Calculated properties

r2SCAN+rVV10 gives PtNbTa (space group Fmmm, no. 69) a DOS near EF (about ±0.2 eV) of 0.753 states/eV per atom.

r2SCAN+D3(BJ)-ATM gives CuSc6P2 (space group P-62m, no. 189) a DOS near EF (about ±0.2 eV) of 0.618 states/eV per atom, a spin polarisation near the Fermi level of 38.99 % and a maximum atom-resolved spin moment of 0.643 μB.

GGA-PBEsol predicts that PbGe3Si (space group Imm2, no. 44) (uniaxial strain ∥ [010]: -1.5%) has a DOS near EF (about ±0.2 eV) of 0.117 states/eV per atom, an E_strained − E_unstrained of 1.328 meV atom⁻¹ and a tension-positive uniaxial stress of -1.017 GPa.

HSE06 hybrid DFT gives SnTi2 (space group I4/mmm, no. 139) a DOS near EF (about ±0.2 eV) of 0.790 states/eV per atom and a Fermi-surface average of vF of 2.221 10⁵ m/s.

LDA+U predicts that HoCo3B2 (space group P6/mmm) (remark: doubtful) has a DOS near EF (about ±0.2 eV) of 0.553 states/eV per atom and a spin polarisation near the Fermi level of -6.39 %.

r2SCAN meta-GGA predicts that Al2Co3Zn (space group P4/mmm, no. 123) (in the unit cell of MgCo3Al2) has a DOS near EF (about ±0.2 eV) of 0.334 states/eV per atom, a Drude ħω_p (rms average over x, y and z) of 4.026 eV, a Drude plasma frequency for light polarized in the basal plane of 4.264 eV, a c-axis Drude plasma frequency of 3.502 eV, a (ρλ)_avg over directions of 15.35 10⁻¹⁶ Ω m² and a basal-plane ρλ of 13.57 10⁻¹⁶ Ω m².

GGA-PBEsol gives Pd2Nb (space group Immm, no. 71) a DOS near EF (about ±0.2 eV) of 0.609 states/eV per atom and a Fermi-surface average of vF of 5.575 10⁵ m/s.

r2SCAN meta-GGA gives NbTaGe2Si2 (space group Amm2, no. 38) a DOS near EF (about ±0.2 eV) of 0.280 states/eV per atom, a Drude ħω_p (rms average over x, y and z) of 5.596 eV and a (ρλ)_avg over directions of 13.43 10⁻¹⁶ Ω m².

GGA-PBEsol gives V3Mo3Si2 (space group R32) a DOS near EF (about ±0.2 eV) of 0.411 states/eV per atom.

HSE06 hybrid DFT gives AgAu2Mo (space group P4/mmm, no. 123) a DOS near EF (about ±0.2 eV) of 0.473 states/eV per atom and a Fermi-surface average of vF of 5.125 10⁵ m/s.

DFT-LDA gives Tl2AsBi (space group I-42d, no. 122) a DOS near EF (about ±0.2 eV) of 0.186 states/eV per atom.

WC gives AuLu2Hf (space group P4/mmm, no. 123) a DOS near EF (about ±0.2 eV) of 0.794 states/eV per atom and a Fermi-surface average of vF of 3.642 10⁵ m/s.

r2SCAN meta-GGA gives WBaF6 (space group Fm-3m, no. 225) (uniaxial strain ∥ [001]: +1%) (remark: doubtful: the average over energy may be far from the value at the Fermi level itself, and can even change the other way) a DOS near EF (about ±0.2 eV) of 1.969 states/eV per atom.

r2SCAN meta-GGA gives AlWMo2 (space group Fm-3m, no. 225) a DOS near EF (about ±0.2 eV) of 0.817 states/eV per atom, a Fermi-surface average of vF of 4.513 10⁵ m/s, a Drude ħω_p (rms average over x, y and z) of 5.592 eV and a (ρλ)_avg over directions of 8.167 10⁻¹⁶ Ω m².

r2SCAN meta-GGA gives NbTaGe (space group Fmmm, no. 69) (uniaxial strain ∥ [001]: -2%) a DOS near EF (about ±0.2 eV) of 0.575 states/eV per atom, an E_strained − E_unstrained of 5.678 meV atom⁻¹ and a tension-positive uniaxial stress of -5.578 GPa.

r2SCAN meta-GGA gives CrFe4 (space group I4/mmm) (remark: doubtful) a DOS near EF (about ±0.2 eV) of 0.644 states/eV per atom, a spin polarisation near the Fermi level of -16.45 % and a maximum atom-resolved spin moment of 2.769 μB.

r2SCAN meta-GGA gives Hf2Zr2CN3 (space group Pmm2) a DOS near EF (about ±0.2 eV) of 0.296 states/eV per atom.

r2SCAN meta-GGA predicts that antiperovskite Mn4N (space group Pm-3m) (+1% uniaxial strain along [001]) has a DOS near EF (about ±0.2 eV) of 0.844 states/eV per atom, a spin polarisation near the Fermi level of -63.91 %, a maximum atom-resolved spin moment of 3.969 μB, an E_strained − E_unstrained of 0.406 meV atom⁻¹ and a tension-positive uniaxial stress of 1.034 GPa. When unstrained Mn4N (ε, Pm-3m) is measured, the ordered moment is 3.85 μB (for Mn, 77 K, Mn I site, neutron diffraction).

r2SCAN meta-GGA predicts that L12 Ni3Ge (uniaxial strain ∥ [111]: +1.6%) has a DOS near EF (about ±0.2 eV) of 0.589 states/eV per atom, a Fermi-surface average of vF of 1.512 10⁵ m/s, an E_strained − E_unstrained of 2.608 meV atom⁻¹ and a tension-positive uniaxial stress of 4.642 GPa.

r2SCAN+rVV10 predicts that ZrHf2SeTe5 (space group P3m1, no. 156) (at 2 GPa) has a DOS near EF (about ±0.2 eV) of 0.210 states/eV per atom.

HSE12s predicts that Mo3W2N5 (space group P-6m2, no. 187) has a DOS near EF (about ±0.2 eV) of 0.465 states/eV per atom.

GGA-PBEsol predicts that In4TaHf (space group P4/mmm, no. 123) (under biaxial strain of -2% in the (001) plane) has a DOS near EF (about ±0.2 eV) of 0.408 states/eV per atom, an E_strained − E_unstrained of 10.95 meV atom⁻¹ and a half-trace of the in-plane stress tensor (compression negative) of -4.307 GPa.

AM05 gives PdCu2Ir2 (space group R-3m, no. 166) a DOS near EF (about ±0.2 eV) of 0.768 states/eV per atom.

TM gives Ir2TaV5 (space group P-4m2, no. 115) (remark: doubtful: the cell isn't fully relaxed) a DOS near EF (about ±0.2 eV) of 0.614 states/eV per atom.